When a neutral vacant fluorine site (VF) in rhombohedral cesium strontium fluoride [R-3c, rhombohedral] (30-atom supercell, referenced to the pure elements) is calculated with SevenNet-l3i5+D3(BJ) (machine-learned potential), the formation energy is 4.9 eV.